DFT results

GeSi, C(i) diffusion, ordered zinc-blende, net charge 0 / CCSD(T) embedded in RPA+ (remark: The region's orbitals weren't clearly set apart from the rest in both structures, so the two regions may not be alike; The program warned of embedding_orbital_count_uncertain) / migration energy barrier for 3D percolation: 0.80 eV
SrAu4Cd2 (I4/mmm), (110) surface, ending in SrAu2 over Au / r²SCAN / WF: 3.44 eV